a-In-Ga-O (cation ratio In:Ga = 1:1), Ga atom (bonded to 5 O; 3.65 Å from the defect) at interstitial H (charge +1; as a hydroxyl; nearest metals In at 2.6 Å, In at 2.7 Å, Ga at 2.8 Å, In at 2.8 Å and Ga at 2.9 Å) by r²SCAN (remark: such values missed their lab check; a learned potential made the glass) => ⁷¹Ga NMR quadrupolar coupling parameter C_Q -19.7 MHz, ηQ 0.64
low-density a-InGaZnO4 model with ρ = 5.24 g·cm⁻³, Ga atom (bonded to 4 O; 3.98 Å from the defect) at interstitial H (charge -1; as a hydroxyl; nearest metals Zn at 2.4 Å, Zn at 2.4 Å, Ga at 2.7 Å, In at 3.0 Å and Zn at 3.4 Å) by r²SCAN (remark: such values missed their lab check; a learned potential made the glass; metals trap two of the electrons, and in HSE06 such forms are almost never as stable as charge +1; includes a lasting rearrangement of the glass) => ⁷¹Ga NMR quadrupolar coupling parameter C_Q -16.7 MHz, ηQ 0.88
amorphous Ga2O3, Ga atom (bonded to 5 O at 1.88 to 1.99 Å), defect-free quenched configuration #4 by LAK on r2SCAN geometries (remark: such values missed their lab check; a learned potential made the glass) => ⁷¹Ga NMR quadrupolar coupling parameter C_Q 14.8 MHz
amorphous In-Ga oxide (In:Ga = 1:5), Ga atom (bonded to 6 O; 2.95 Å from the defect) at an O vacancy holding two H (charge +2; as one H on metal and a hydroxyl; the missing O was bonded to 3 Ga; nearest metals Ga at 2.0 Å, Ga at 2.2 Å, Ga at 2.6 Å, Ga at 3.2 Å and Ga at 3.4 Å) by HSE06 on r2SCAN geometries (remark: such values missed their lab check; a learned potential made the glass) => ⁷¹Ga NMR quadrupolar coupling parameter C_Q -7.1 MHz
non-crystalline In–Ga–Zn oxide with [In]:[Ga]:[Zn] = 1:3:2, Ga atom (with a share of the trapped electrons; neighbours O at 1.84, 1.85 and 1.87 Å; nearest metal In at 2.70 Å; 1.59 Å from the defect) at an O vacancy (charge 0; the missing O was bonded to 2 In and 1 Ga; nearest metals Ga at 1.6 Å, In at 1.7 Å, In at 2.2 Å, Zn at 2.7 Å and Ga at 2.7 Å) by LAK on r2SCAN geometries (remark: such values missed their lab check; a learned potential made the glass) => ⁷¹Ga NMR quadrupolar coupling parameter C_Q -9.5 MHz, ηQ 0.65
amorphous In-Ga-Zn oxide (In:Ga:Zn = 1:1:2), Ga atom (bonded to 5 O at 1.86 to 2.00 Å), defect-free, quenched sample 3 by r2SCAN with semicore states (remark: such values missed their lab check; a learned potential made the glass; the sign means little, as η is near 1) => ⁷¹Ga NMR quadrupolar coupling parameter C_Q -19.6 MHz
non-crystalline In–Ga–Zn oxide with [In]:[Ga]:[Zn] = 2:1:1, Ga atom (bonded to 4 O; 2.80 Å from the defect) at an O vacancy holding two H (charge +2; as one H on metal and a hydroxyl; the missing O was bonded to 2 In and 2 Zn; nearest metals Zn at 1.9 Å, In at 2.2 Å, In at 2.2 Å, Zn at 2.6 Å and Zn at 3.5 Å) by HSE06 on r2SCAN geometries (remark: such values missed their lab check; a learned potential made the glass) => ⁷¹Ga NMR quadrupolar coupling parameter C_Q -21.2 MHz
non-crystalline In–Ga–Zn oxide with [In]:[Ga]:[Zn] = 3:1:1, Ga atom (bonded to 5 O at 1.92 to 2.06 Å), defect-free quenched configuration #2 by LAK on r2SCAN geometries (remark: such values missed their lab check; a learned potential made the glass) => ⁷¹Ga NMR quadrupolar coupling parameter C_Q 9.6 MHz